DFT results

crystal & space group & case & theory & remark & result \\
\hline
nickel monosilicide & Pnma, No. 62 & Ga$_{\mathrm{Si}}$ defect, chemical-potential range limited by precipitation of the pure elements or by vacancies forming spontaneously, without other compounds as competing phases & RPBE on r²SCAN geometries & not checked against measurements & defect formation energy of dissolved Ga, Ni-rich chemical potentials, bulk Ga reference -0.74 eV; defect formation energy of dissolved Ga, Si-rich chemical potentials, bulk Ga reference 0.18 eV \\
single Sn atom inserted into an amorphous SiN:H network with 20 at.% H & - & net charge 0, mean of per-cell minimum-energy sites & r²SCAN & not checked against measurements; the glass is a bond-switching model; the guest binds to a flaw of the glass in some cells & E$_{sol}$ (ref. bulk Sn) 1.51 eV; solution energy referenced to the isolated Sn atom -1.61 eV \\